First-principles data

the indium oxide In2O3 in P-4m2 was studied in r2SCAN, where its lowest optical phonon at the zone centre (negative if imaginary) equals -105.3 cm⁻¹.